Computed values

hexagonal hafnium sulfide HfS2 (space group P63mc), ultrathin sheet, 2 ML / PET-OMAD-S+D3(BJ) (machine-learned potential) / energy of cleavage: 0.65 J/m^2
cubic potassium fluoride KF (space group Fm-3m), (0 0 1) slab, 10.6 Å thick film / HSE06@PBE / calculated smallest direct gap: 7.162 eV [experiment: bulk KF (Fm-3m): band gap 11.0 eV]